When the F-Ti pair (F_O–Ti_Hf) in monoclinic hafnium dioxide (charge -1, spin 1, on the O site with 3 Hf at a mean 2.08 Å, about C1 symmetry, nucleus: O with 2 Hf at 1.98 to 2.06 Å and 1 Ti at 2.13 Å, 2.13 Å from the atom with the most spin) is calculated with DFT-HSE06, the smallest-magnitude principal value of the ¹⁷O hyperfine tensor is 0.57 MHz, the ¹⁷O principal hyperfine coupling constant (middle by magnitude) is 1.80 MHz, the ¹⁷O A-tensor eigenvalue of largest magnitude is 2.70 MHz and the core contribution to the ¹⁷O Fermi contact term is -0.26 MHz.
We ran DFT-HSE06 on the Hf-Li pair (Hf_Si–Li_i) in α-quartz silicon dioxide (charge 0, spin 1/2, about C2 symmetry, nucleus: O with 2 Si at 1.61 Å, 3.43 Å from the atom with the most spin, mean of 2 alike) (remark: this charge is never the stable one) and found that its smallest-magnitude principal value of the ¹⁷O hyperfine tensor is -21.6 MHz, its ¹⁷O principal hyperfine coupling constant (middle by magnitude) is -21.7 MHz, its ¹⁷O A-tensor eigenvalue of largest magnitude is -25.1 MHz and its core contribution to the ¹⁷O Fermi contact term is 0.33 MHz.
When the C-Ga pair (C_O–Ga_Al) in corundum (aluminium oxide) (charge +1, spin 1/2, about C1 symmetry, nucleus: O with 4 Al at 1.85 to 2.17 Å, 2.5 Å from the atom with the most spin) is calculated with DFT-HSE06 (remark: this charge is never the stable one), the smallest-magnitude principal value of the ¹⁷O hyperfine tensor is -18.0 MHz, the ¹⁷O principal hyperfine coupling constant (middle by magnitude) is -18.1 MHz, the ¹⁷O A-tensor eigenvalue of largest magnitude is -47.3 MHz and the core contribution to the ¹⁷O Fermi contact term is 7.50 MHz.
When the Sc-Ta pair (Sc_Zr–Ta_Zr) in m-zirconium oxide (charge +1, spin 1/2, about C1 symmetry, nucleus: O with 3 Zr at 2.05 to 2.20 Å, 2.71 Å from the atom with the most spin) is calculated with DFT-HSE06, the smallest-magnitude principal value of the ¹⁷O hyperfine tensor is -0.92 MHz, the ¹⁷O principal hyperfine coupling constant (middle by magnitude) is -1.35 MHz, the ¹⁷O A-tensor eigenvalue of largest magnitude is -29.1 MHz and the core contribution to the ¹⁷O Fermi contact term is 7.84 MHz.
We ran DFT-HSE06 on the Al-Ti pair (Al_Hf–Ti_Hf) in ordered Hf0.5Zr0.5O2 [Pc] (polar orthorhombic phase, Hf and Zr in alternate (001) planes, charge 0, spin 1/2, about C1 symmetry, nucleus: O with 1 Ti at 1.84 Å, 1 Zr at 2.26 Å and 1 Hf at 2.37 Å, 2.77 Å from the atom with the most spin) (remark: a lower, rearranged state exists) and found that its smallest-magnitude principal value of the ¹⁷O hyperfine tensor is -1.24 MHz, its ¹⁷O principal hyperfine coupling constant (middle by magnitude) is -1.42 MHz, its ¹⁷O A-tensor eigenvalue of largest magnitude is -18.5 MHz and its core contribution to the ¹⁷O Fermi contact term is 4.80 MHz.
We ran DFT-HSE06 on the H-H pair (H_i–H_i) in alpha-quartz germanium oxide (charge +1, spin 1/2, about C1 symmetry, nucleus: O with 2 Ge at 1.75 to 1.79 Å, 1.79 Å from the atom with the most spin) (remark: this charge is never the stable one) and found that its smallest-magnitude principal value of the ¹⁷O hyperfine tensor is -27.2 MHz, its ¹⁷O principal hyperfine coupling constant (middle by magnitude) is -28.9 MHz, its ¹⁷O A-tensor eigenvalue of largest magnitude is -128 MHz and its core contribution to the ¹⁷O Fermi contact term is 27.6 MHz.